Computed values

CrRh2 [P63/mmc], +2% biaxial strain in the (11-20) plane / r²SCAN / strain normal to the (11-20) plane: -0.990 %
33R-silicon carbide, ε_biax = +0.5% in the (11-20) plane / GGA-PBEsol / strain normal to the (11-20) plane: -0.169 %
h-BN-type magnesia, ε_biax = +1.5% in the (11-20) plane / r²SCAN / strain normal to the (11-20) plane: -1.548 %
hexagonal tricobalt nitride, ε_biax = -2.25% in the (11-20) plane / GGA-PBEsol / strain normal to the (11-20) plane: 2.386 %
dicesium plutonium hexachloride (Cs2PuCl6) [P-3m1, trigonal], ε_biax = +2.4% in the (11-20) plane / GGA-PBEsol / strain normal to the (11-20) plane: -1.271 %
RuNi2Cu [P-6m2, hexagonal], ε_biax = -0.5% in the (11-20) plane / r²SCAN / strain normal to the (11-20) plane: 0.434 %
In3BN3P [P3m1, trigonal], ε_biax = +1% in the (11-20) plane / r²SCAN / strain normal to the (11-20) plane: -0.713 %
Ba2AgCu [R3m, rhombohedral], ε_biax = -3% in the (11-20) plane / r²SCAN / strain normal to the (11-20) plane: 2.077 %